Simulation summary

With HSE12s+SOC, we obtain for YWC2 (Pnma) a density of states N(E) averaged over approximately E_F ± 0.4 eV of 0.260 states/eV per atom.
Calculations on a neutral La-on-Ir antisite (site 3 of 3) in La2TiIr4P3 (P-4m2) (30-atom cell) with SG4 yield a density of states N(E) averaged over approximately E_F ± 0.4 eV of 0.651 states/eV per atom.
Calculations on Ni3PdZr3As4 (Pm, No. 6) with TM yield a density of states N(E) averaged over approximately E_F ± 0.4 eV of 0.385 states/eV per atom.
Calculations on O_C (next to 6 V) in V3ZrC4 (R-3m, No. 166) (1/16 substitution) with MS-PBEl yield a density of states N(E) averaged over approximately E_F ± 0.4 eV of 0.415 states/eV per atom.
Calculations on Be substituting for Pd in PdSe2 (Pa-3) (1 in 16) with PBEsol yield a density of states N(E) averaged over approximately E_F ± 0.4 eV of 0.561 states/eV per atom.
With r2SCAN, we obtain for Sb_Nb (site 4 of 4) in Nb4TaZrN6 (P3m1, No. 156) (1/16 substitution) a density of states N(E) averaged over approximately E_F ± 0.4 eV of 0.272 states/eV per atom.
Calculations on Hf substituting for Ti (site 1 of 3) in Li3Ti4O8 (C2/m) (12.5% Hf) with r2SCAN yield a density of states N(E) averaged over approximately E_F ± 0.4 eV of 0.253 states/eV per atom.
Calculations on Sr2IrO4 (distrontium iridium tetroxide) (I4/mmm, No. 139) with PBEsol yield a density of states N(E) averaged over approximately E_F ± 0.4 eV of 0.437 states/eV per atom.
Calculations on S_As in NiAs-type aluminium arsenide (8.33% S doping) with LDA yield a density of states N(E) averaged over approximately E_F ± 0.4 eV of 0.151 states/eV per atom.
With PBEsol, we obtain for Na_Sr in TaNiSr2O6 (I4/m, No. 87) (1/8 substitution) a density of states N(E) averaged over approximately E_F ± 0.4 eV of 0.181 states/eV per atom, a DOS spin polarization near E_F of 69.46 %, a total magnetic moment per cell of 2.998 μ_B and a largest on-site spin moment of 0.616 μ_B.
With PBEsol, we obtain for Pb substituting for Ni in B20 NiSi (P213) (25% Pb) a density of states N(E) averaged over approximately E_F ± 0.4 eV of 0.499 states/eV per atom.
Calculations on Nb2W2STe7 (P3m1) with rVV10 yield a density of states N(E) averaged over approximately E_F ± 0.4 eV of 0.531 states/eV per atom.
Calculations on ordered Hf1.5Zr0.5CN (R3m, No. 160) with r²SCAN+SOC yield a density of states N(E) averaged over approximately E_F ± 0.4 eV of 0.221 states/eV per atom.
Calculations on neutral V_Fe (4-fold site) in Al3Fe5B2 (P4/mbm, No. 127) (40-atom supercell) with MS-PBEl (remark: doubtful) yield a density of states N(E) averaged over approximately E_F ± 0.4 eV of 0.501 states/eV per atom, a DOS spin polarization near E_F of -43.93 %, a total magnetic moment per cell of 22.57 μ_B and a largest on-site spin moment of 1.549 μ_B.
Calculations on NbMo2VS8 (Cm, No. 8) with r²SCAN+D3(BJ) yield a density of states N(E) averaged over approximately E_F ± 0.4 eV of 0.498 states/eV per atom.
With PBEsol, we obtain for CdAl5Mn (Ama2, No. 40) a density of states N(E) averaged over approximately E_F ± 0.4 eV of 0.509 states/eV per atom and an energy relative to the composition-weighted average of MnAl6 and MnCd6 in their Cmcm forms of 73.14 meV atom⁻¹.
Calculations on InCa2 (Pnma, No. 62) with r2SCAN yield a density of states N(E) averaged over approximately E_F ± 0.4 eV of 0.715 states/eV per atom.
With rMS-RPBEl, we obtain for neutral V_In in In6AuSr2 (P-3, No. 147) (27-atom supercell) a density of states N(E) averaged over approximately E_F ± 0.4 eV of 0.464 states/eV per atom.
With r2SCAN, we obtain for AlPtRhHf (I-4m2, No. 119) a density of states N(E) averaged over approximately E_F ± 0.4 eV of 0.286 states/eV per atom.
Calculations on GaPdY2 (Fm-3m, No. 225) with WC yield a density of states N(E) averaged over approximately E_F ± 0.4 eV of 0.677 states/eV per atom.
Calculations on Pt3Hf5 (P6_3/mcm, No. 193) with r²SCAN+rVV10 yield a density of states N(E) averaged over approximately E_F ± 0.4 eV of 0.764 states/eV per atom.
Calculations on Ni6IrCa3B2 (C2/m, No. 12) with r²SCAN+rVV10 yield a density of states N(E) averaged over approximately E_F ± 0.4 eV of 0.512 states/eV per atom.
With PBEsol, we obtain for neutral V_P (site 6 of 6) in MoWTaP3 (Pmm2, No. 25) (48-atom supercell) a density of states N(E) averaged over approximately E_F ± 0.4 eV of 0.429 states/eV per atom.
Calculations on a neutral S vacancy (site 2 of 2) in KTiS2 (R3m) (28-atom cell) with r²SCAN+D3(BJ) yield a density of states N(E) averaged over approximately E_F ± 0.4 eV of 0.579 states/eV per atom.
Calculations on Mn substituting for Cu in RhNiCuZn (F-43m) (1 in 8) with AM05 yield a density of states N(E) averaged over approximately E_F ± 0.4 eV of 1.179 states/eV per atom, a DOS spin polarization near E_F of -3.44 %, a total magnetic moment per cell of 5.508 μ_B and a largest on-site spin moment of 3.175 μ_B.
With HSE06, we obtain for Nb substituting for Sc in Sc2CoAl8 (P4/mmm) (1 in 8) a density of states N(E) averaged over approximately E_F ± 0.4 eV of 0.259 states/eV per atom.
With r²SCAN+rVV10, we obtain for neutral H_i in Cr2SrAs2 (I4/mmm, No. 139) (25-atom supercell) (remark: not the ground state) a density of states N(E) averaged over approximately E_F ± 0.4 eV of 0.540 states/eV per atom, a DOS spin polarization near E_F of -2.37 %, a total magnetic moment per cell of 29.68 μ_B and a largest on-site spin moment of 2.994 μ_B.
Calculations on a neutral Co vacancy (next to 10 Co and 2 Ti) in TiCo8 (I4/mmm) (27-atom cell) with SOGGA (remark: doubtful) yield a density of states N(E) averaged over approximately E_F ± 0.4 eV of 1.177 states/eV per atom, a DOS spin polarization near E_F of -61.06 %, a total magnetic moment per cell of 31.71 μ_B and a largest on-site spin moment of 1.580 μ_B.
Calculations on Ge_In (11-fold site) in In2Pd (C2/m, No. 12) (1/24 substitution) with HSE06 yield a density of states N(E) averaged over approximately E_F ± 0.4 eV of 0.313 states/eV per atom.
With MGGAC, we obtain for Pt14MoV (P4/mmm, No. 123) a density of states N(E) averaged over approximately E_F ± 0.4 eV of 0.955 states/eV per atom, a DOS spin polarization near E_F of 13.77 % and a largest on-site spin moment of 1.608 μ_B.
Calculations on CoFeSb4 (P2/m, No. 10) with r2SCAN yield a density of states N(E) averaged over approximately E_F ± 0.4 eV of 0.347 states/eV per atom, a DOS spin polarization near E_F of -34.31 % and a largest on-site spin moment of 0.817 μ_B.
Calculations on Sc4C2Bi (R-3m, No. 166) with LDA yield a density of states N(E) averaged over approximately E_F ± 0.4 eV of 0.637 states/eV per atom.